Q: What does PET-OMAD-S+D3(BJ) (machine-learned potential) give for Al2PSb [R3m, rhombohedral]?
A: The average volume per atom is 23.7 Å^3/atom.

Task: estimate the DFT-PBEsol result for HfZr2N3 [I4/mmm, tetragonal].
Answer: electronic DOS in a window of about ±0.2 eV centered on the Fermi energy 0.308 states/eV per atom

Q: What does DFT (LDA) give for the cubic titanium carbide(001) surface (6.4 Å thick layer)?
A: The electronic DOS in a window of about ±0.2 eV centered on the Fermi energy is 0.201 states/eV per atom.

Q: What does MACE-MPA-0 (machine-learned potential) give for the FePt2Ni2(10-11) surface [R-3m, rhombohedral] (9.1 Å thick layer)?
A: The γ_surf is 2.15 J/m².

Task: estimate the HSE06@PBE result for the (0001) surface plane of akimotoite (magnesium metasilicate) [R-3, rhombohedral] (13.7 Å thick layer).
Answer: IP 6.29 eV

Q: What does AM05 give for the zincblende silicon carbide(110) surface (film thickness: 10.8 Å, termination: H)?
A: The IP is 4.97 eV.

Q: What does LAK give for Si2CGe [P3m1]?
A: The electronic DOS in a window of about ±0.4 eV centered on the Fermi energy is 0.152 states/eV per atom.

Q: What does DFT-PBE give for the Zr2NiP(010) surface [P2_1/m, monoclinic] (3.6 Å thick layer)?
A: The γ_surf is 1.98 J/m².